Simulation summary

PBEsol run on Ge2TeS2 in No. 9 finished: Debye temperature derived from elastic moduli = 117.8 K
PBEsol run on Cs4BeAs2 in No. 166 finished: Debye temperature derived from elastic moduli = 122.6 K
PBEsol run on BaZrAs2O8 in No. 164 finished: Debye temperature derived from elastic moduli = 368.3 K
PBEsol run on ordered In0.25Al0.75Sb0.5As0.5 in No. 160 finished: Debye temperature derived from elastic moduli = 284.8 K